Simulation summary

According to r2SCAN+rVV10, RbCuScCl6 (space group C2) has an electron density-of-states effective mass of 5.4 m₀, a Nc at 300 K of 3.2e+20 cm^-3, an energy distance to the next-lowest conduction band with the same spin orientation of 2.55 eV, a spin splitting between the conduction band edges of 2.64 eV, an effective mass of holes of 16 m₀ and a density of states effective mass of holes of 14 m₀. According to DFT (r2SCAN), Fe2Sb3As (space group Pm, monoclinic) has a normalized volume derivative of the magnetic moment, (V/M)(dM/dV) of 2.78 and a bulk modulus (K) of 70.9 GPa. According to r2SCAN+U+rVV10 shifted to the HSE06 gap, MnGa2Cl8 (space group Pc, monoclinic) has a long-wavelength refractive index of 1.75, a high-frequency dielectric constant ε∞ of 3.07, a refractive index at 589 nm of 1.78, a Δn (long-wavelength limit) of 0.037, an optical birefringence at 589 nm of 0.040 and an Abbe value of 41. According to DFT (r2SCAN), MgZn6Ga12 (space group R-3, rhombohedral) has a reflectance at a wavelength of 450 nm of 81 %, a reflectance at a wavelength of 550 nm of 83 %, a reflectance at a wavelength of 633 nm of 84 % and a reflectance at a wavelength of 650 nm of 84 %. According to DFT (r2SCAN), Sc2ZnAl2 (space group P4/mbm, tetragonal) has an imaginary part of the dielectric constant due to interband transitions at 3 eV of 9.1 and an imaginary part of the dielectric constant due to interband transitions at 5 eV of 11. According to DFT (r2SCAN), Mo2CoIr5 (space group Amm2, orthorhombic) has a Mo 4d contribution to N(EF) in states per eV per Mo atom of 0.76, a Co 3d contribution to N(EF) in states per eV per Co atom of 0.67 and an Ir 5d contribution to N(EF) in states per eV per Ir atom of 0.51. According to DFT (r2SCAN), Cu3GeS4 (space group Pmn21) has an enthalpy of formation of -0.42 eV/atom. According to DFT (r2SCAN), NbCoB2 (space group Pnma, orthorhombic) has a reflectance at a wavelength of 450 nm of 47 %, a reflectance at a wavelength of 550 nm of 52 %, a reflectance at a wavelength of 633 nm of 53 % and a reflectance at a wavelength of 650 nm of 53 %.